r2SCAN+rVV10 run on Bi_5 adsorbed on the (2×2) O(hcp)/Ru(0001) surface at 0.25 ML O coverage, unreacted with the surface (remark: this method missed its lab check; a larger cell may hold a lower, longer shape; the slab's magnetism may be an artefact) finished: energy of the heaped or upright form less the flat-lying form = 1.57 eV
HSE06 on r2SCAN geometries run on amorphous InGaZnO₄ quenched at 3 K/ps, O atom (bonded to 1 In and 3 Zn at 1.96 to 2.11 Å), defect-free, quenched sample 3 (remark: such values missed their lab check; a learned potential made the glass) finished: nuclear quadrupole coupling constant C_Q of ¹⁷O = -2.88 MHz